Calculated properties

Calculations on a free-standing 2D crystal of PtS₂ (platinum disulfide) with DFT (PBE) yield an electron affinity (EA) of 4.51 eV.